r²SCAN predicts that ScAl (Pm-3m) has a bulk electronic density of states at EF of 0.358 states/(eV atom).